Calculated properties

formula	case	functional	remark	result
freestanding Hf0.5Zr0.5O2 membrane with (010) faces and 6 cation layers, derived from the monoclinic P21/c polymorph	Hf and Zr on alternating planes, each surface covered with 3 H2O per 27 Å² cell	HSE06 on r2SCAN+rVV10 geometries	the same calculation in r2SCAN+rVV10 missed its lab check	surface formation energy (mean of both faces, relative to the crystal and free H2O at 0 K) -0.4 J m-2; total-energy change on adsorption per H2O added to the pristine slab (negative if stabilizing) -0.971 eV
freestanding (101)-oriented ZrO2 thin film 12 cation layers thick, cut from the ferroelectric orthorhombic Pca2_1 phase	P ∥ c, 3 H2O(ads) per face and 1 H⁺ transferred (+ face → − face) per 37 Å² cell	r2SCAN+rVV10	not checked against measurements	surface formation energy (mean of both faces, relative to the crystal and free H2O at 0 K) -0.1 J m-2; total energy referenced to the bulk monoclinic (P21/c) crystal and isolated H2O molecules at T = 0 K 14.7 meV per cation; parent-crystal ΔE vs. bulk monoclinic (P21/c) 34.8 meV per cation
freestanding HfO2 membrane with (111) faces and 5 cation layers, derived from the monoclinic P21/c polymorph	1 O adsorbed as peroxide per 49 Å² cell on each surface	one-shot HSE06 on r2SCAN+rVV10 orbitals and geometries	not checked against measurements	surface formation energy (mean of both faces, relative to the crystal and free O2 at 0 K) 1.5 J m-2; total energy referenced to the bulk monoclinic (P21/c) crystal and isolated O2 molecules at T = 0 K 460.7 meV per cation; adsorption energy per O atom as peroxide, relative to the bare film and O2 (negative if favorable) 0.510 eV; shift in bulk-based ionization potential from the bare-slab value (averaged over both surfaces) 0.22 eV